Computed values

Calculations on a substitutional nitrogen impurity (N_O) in an amorphous oxide of In and Ga in the atomic ratio 2:1 with HSE06 (relaxed in HSE06) (remark: a learned potential made the glass; not checked against measurements, and a related check on crystals missed) yield a standard deviation over sites of the effective correlation energy U of 0.62 eV.

Calculations on a substitutional nitrogen impurity (N_O) in an amorphous oxide of Ga and Zn in the atomic ratio 1:5 with r2SCAN (remark: a learned potential made the glass; not checked against measurements, and a related check on crystals missed; a single hole may be bound too weakly) yield a standard deviation over sites of the effective correlation energy U of 0.47 eV.